DFT results

crystal; symmetry; system; theory; remark; result; experiment
AlB2-type zirconium diboride; -; biaxially strained by -3.6% in the (0001) plane; PET-MAD-S 1.6 (machine-learned potential); without LO-TO splitting; highest phonon wavenumber at q = 0 (without LO–TO splitting) 796 1/cm; -
Ta2Mo4CN5; P3m1, #156; biaxially strained by +2% in the (0001) plane; r2SCAN meta-GGA; -; density of states within about 0.4 eV of the Fermi energy 0.399 states/eV per atom; -
Na4SnS4 (sodium tetrathiostannate); P-42_1c, #114; ε_[110] = -2%, uniaxial; DFT (PBE); -; "directional harmonic mean hole mass ⟨1/m_h*⟩⁻¹ 1.047 m₀; strain energy 1.093 meV per atom; axial stress under uniaxial loading (tensile positive) -0.609 GPa"; -
Sr4RuCrO8; Cmmm, #65; -; PBE+U; -; volume 13.9 Å^3/atom; -
ScAl2BAs4; P3m1, #156; -; DFT (PBE); -; heat of formation -0.24 eV atom⁻¹; -
FeCo2Pd; P4mm, #99; biaxially strained by +3.6% in the (110) plane; DFT (PBEsol); -; magnetic moment per atom 1.63 μB per atom; -
YAlGa2N4; Pm, #6; -; PET-OMat-S+D3(BJ) (machine-learned potential); -; volume 12.7 Å^3/atom; -
cubic perovskite BiAlO3; -; external pressure of 6 GPa; HSE06@PBE; -; calculated E_gap 3.06 eV; -
ZrMoN2; P3m1, #156; -; DFT-LDA; doubtful: it includes the strain energy of another functional's geometry; heat of formation -1.23 eV atom⁻¹; -
WMoS3Se; Cm; +1.5% biaxial strain in the (100) plane; PET-OMat-S+D3(BJ) (machine-learned potential); -; "strain energy 6.487 meV per atom; mean in-plane stress σ_∥ (positive = tensile) 3.670 GPa"; -
Cd2SnSiO6; Fm-3m, #225; -; DFT (PBEsol); -; density of states within about 0.2 eV of the Fermi energy 0.015 states/eV per atom; -
β-Ge3N4; P63/m; +2% biaxial strain in the (0001) plane; DFT (PBEsol); -; "a 8.218 angstrom; c-axis length 3.059 angstrom; density ρ 5.085 g/cm³; mean nearest-neighbour (NN) spacing 1.851 angstrom; minimum first-shell distance around N 1.849 angstrom; longest N bond length in the first coordination shell 1.875 angstrom"; "unstrained Ge3N4 (hexagonal): density 5.25 g/cm³ (powder, 298 K); unstrained Ge3N4 (β, P63/m): a = 8.032, c = 3.078 Å"